First-principles data

When Ra2MnWO6 (space group Fm-3m) is calculated with r²SCAN+U, the energy of formation is -2.71 eV/atom. When Pd4Al3Ge (space group R3) is calculated with r²SCAN, the energy of formation is -0.78 eV/atom.